According to ωB97M-V//r²SCAN+rVV10, pyridine adsorbed on hydroxylated monoclinic HfO2(-111), with 2.3 terminal OH and 2.3 bridging OH per nm² (intact molecule, surface coverage 0.76 nm^-2) (remark: not checked against measurements) has an adsorption energy (negative if bound) of -1.50 eV. At the optB88-vdW//rev-vdW-DF2 level, the elementary step CH3N(C)CHCN(CH2)CH3* + * → CH3N(C)CHCN(CH)CH3* + H* on Co(0001) (remark: the same calculation in rev-vdW-DF2 missed its lab check) shows an activation barrier from the adsorbed reactant of 0.52 eV. At the rev-vdW-DF2 level, the band of the Si-H stretch of SiH bonded to three Si (2 modes per cell) at the reacting site before the step Si-H* + HfBr4 → Si-HfBr3* + HBr on Si(100)-(2×1), with one H on each dimer atom (1.2 nm² cell) shows a harmonic wavenumber (intensity-weighted mean) of 2081 cm-1. According to LAK + Boltzmann transport, fcc Cu(111) under a monolayer of hexagonal BN (surface cell area 89 Å²) (remark: the same calculation in r2SCAN missed its lab check; the layer has no moiré or disorder to scatter from) has a diffuseness 1 - p of electron scattering (share of drift momentum lost, 0 if specular) of 0.203 and an added resistivity times thickness per surface of a thick film of 2.38 μΩ cm nm. According to transition-state theory on HSE06-D3(BJ)//r²SCAN+rVV10, the reaction [C4H12NSi]* + Ru(tmm)(CO)3 → [C4H12NSi]Ru(tmm)(CO)2* + CO (Ru(tmm)(CO)3 = tricarbonyl(trimethylenemethane)ruthenium) at a full inhibitor layer of bis(dimethylamino)dimethylsilane (bound by SiMe2(NMe2)2 + H* → SiC4H12N* + C2H7N; 2.0 per nm²) on β-Si3N4(0001) with 6.0 OH and 6.0 NH per nm² (1.50 nm² cell, gas at 10 Pa) (remark: not checked against measurements; an unconfirmed saddle; the slab has a lower form; with estimated vibrations) has a Arrhenius activation energy of the reaction from the adsorbed state (250 °C) of 1.94 eV, a log10 of the rate constant of the reaction from the adsorbed state in s⁻¹ (250 °C) of -5.8, a log10 of the reverse rate constant in s⁻¹ (250 °C) of 4.9 and a log10 of the reaction probability per collision (250 °C) of -20.0. According to harmonic transition-state theory on r²SCAN+rVV10//rev-vdW-DF2, cleavage of CHCHCCH* into C2H2* and CHC* on IrSi(011) terminated by Si (axis convention b < a < c) (remark: the same calculation in rev-vdW-DF2 missed its lab check on barriers) has a log10 of the forward rate constant in s⁻¹ (200 °C) of -10.3, a log10 of the forward rate constant in s⁻¹ (300 °C) of -6.1, a log10 of the forward rate constant in s⁻¹ (400 °C) of -3.2 and a log10 of the backward rate constant in s⁻¹ (300 °C, per site at unit coverages) of -0.4. At the rev-vdW-DF2//r²SCAN+rVV10 level, Mo(CO)6 adsorbed on a full inhibitor layer of butanoic acid (bound by nPrCOOH → C4H7O* + O* + ½ H2; 3.9 per nm²) on clean Mo(110) (1.54 nm² surface unit cell) (remark: not checked against measurements) shows a molecular adsorption energy (negative if bound) of -0.38 eV. According to r²SCAN+rVV10, 6.25 cat.% La-doped monoclinic (P21/c) ZrO2 with charge-compensating vacancies on 1.56% of the oxygen sites and the dopants filling consecutive cation planes perpendicular to the c axis of the polar phase (supercell of Zr30La2O63, σij = 0 for all components) has a mean Born effective charge of La of 4.35 e, a mean Born effective charge of Zr of 5.28 e and a mean Born effective charge of O of -2.65 e. According to dielectric-dependent range-separated hybrid r²SCAN, Bi-site Cl in free-standing BiOCl single layer (remark: the same atoms are lower as another defect; one charge is never the lowest in HSE06 (negative U); such values missed their lab check) has a transition level above valence band (-1/-2) of 1.74 eV, a transition level below conduction band (-1/-2) of 3.19 eV and a transition level relative to the vacuum level (-1/-2) of -7.07 eV. According to rev-vdW-DF2, an adlayer of CH3C on Si-terminated ZrSi2(021) (axes c < a < b) (0.92 nm² cell) (remark: not checked against measurements; the surface itself rearranges) has a mean formation energy per adsorbate (8.7 per nm², against CH4(g) and H2(g)) of 2.28 eV and a mean formation energy per adsorbate (9.8 per nm², against CH4(g) and H2(g)) of 2.44 eV. According to r2SCAN meta-GGA, an O atom (bonded to 3 In and 1 Zn; 3.29 Å from the defect) at an O vacancy holding two H (charge +2; as one H on metal and a hydroxyl; the missing O was bonded to 3 Ga; nearest metals Ga at 1.6 Å, Ga at 2.1 Å, Ga at 2.7 Å, Ga at 2.9 Å and In at 3.4 Å) in amorphous InGaZnO4 (cooled at 3 K/ps) (remark: such values missed their lab check; a learned potential made the glass; includes a lasting rearrangement of the glass) has a quadrupole coupling C_Q of ¹⁷O of -1.85 MHz and a field-gradient asymmetry η of 0.83. At the r²SCAN+rVV10 level, the band of the Si-O stretch of OH bonded to Si (mixed with the motion of the slab's own bonds; the lower in wavenumber of 2 such; one mode per cell) at the reacting site before the step O-H* + SiPh(OMe)3 → O-SiPh(OMe)2* + MeOH on amorphous SiO2 with 4.1 OH per nm² (1.5 nm² cell) (remark: such values missed their lab check in r2SCAN+rVV10; one small patch, and a learned potential made the glass; less sure, as it couples to atoms that were held) shows a harmonic wavenumber of 924 cm-1 and a harmonic wavenumber with D in place of H of 907 cm-1. At the r2SCAN meta-GGA level, Al_Si in an amorphous-SiO2 stack between Ru(0001) electrodes carrying 1.1×10¹⁴ additional O per cm² (in a-SiO2, 5.0 Å from the outermost atomic plane of the electrode at interface 1, coordinated by 4 O, 10.5×10¹³ cm⁻²) (remark: one site in one model; includes another atom's leaving its site; includes a wider rearrangement of the stack; not checked against measurements) shows a formation energy at the electrode's Fermi level (against fcc Al and Si) of -0.45 eV. According to r²SCAN+rVV10, the removal of one surface atom as RuOCl4(g) on Ru(0001), with a quarter layer of O in hcp hollows (2×2), after adsorbing 7.9 Cl per nm² (1.01 nm² cell) (remark: not checked against measurements; an upper bound) has a removal energy (at the easiest site found, with any ligands taken from the surface) of 8.27 eV. At the DFT (PBEsol) level, Si randomly substituted for Ta in NTa2 (space group P-3m1) (12.1 defects per 100 lattice sites, i.e. 18% of the Ta sublattice) (remark: the lattice partly rebuilt itself on relaxing; a cell changed shape, which a film might not allow) shows a root-mean-square displacement of the atoms from their lattice sites of 0.31 Å and a largest principal strain against the perfect crystal at equal volume (in any cell, uncertain by up to 2 points) of 4.5 %. At the harmonic transition-state theory on r²SCAN+rVV10//rev-vdW-DF2 level, CCHC(a) → CCC(a) + H(a) on the Al-terminated (110) face of Al3Ta (remark: the same calculation in rev-vdW-DF2 missed its lab check on barriers) shows a log10 of the forward rate constant in s⁻¹ (200 °C) of -0.1, a log10 of the forward rate constant in s⁻¹ (300 °C) of 2.2, a log10 of the forward rate constant in s⁻¹ (400 °C) of 3.9 and a log10 of the backward rate constant in s⁻¹ (300 °C, per site at unit coverages) of 1.0.